Q: What does r²SCAN+rVV10 give for Mo(110) on top of α-cristobalite-structured SiO₂(111) (remark: this method failed a lab check: a work of adhesion's change between two substrates)?
A: The ideal work of separation is 0.76 J/m², the work of adhesion (lesser of the work of separation and twice the metal surface energy) is 0.76 J/m² and the contact angle is 141 deg.

Task: estimate the r²SCAN + SOC result for electrons in Sn3As2Te2S4 (space group R-3m) (remark: The undoped crystal's own electrons and holes change the coefficient by 10 μV/K or more up to 10¹⁸ per cm³ at 300 K, up to 10¹⁹ at 600 K and up to 10²⁰ at 900 K, and the second set's often at heavier doping and lower temperature too. Those values, of which some even have their sign reversed, hang on the gap, and on giving electrons and holes the same relaxation time. r2SCAN usually makes a gap too narrow. HSE06 gives these bands a gap of 0.18 eV).
Answer: peak τ-scaled power factor σS²/τ at room temperature under the constraint abs(S) ≥ 100 μV K⁻¹ 3.3 ×10¹⁰ W/(m K² s) and peak τ-scaled power factor σS²/τ at 600 K under the constraint abs(S) ≥ 100 μV K⁻¹ 31 ×10¹⁰ W/(m K² s)